Computed values

TiCo2Ga (P4/mmm); MACE-MPA-0 (machine-learned potential) (remark: without LO-TO splitting); ω_max(Γ): 255 1/cm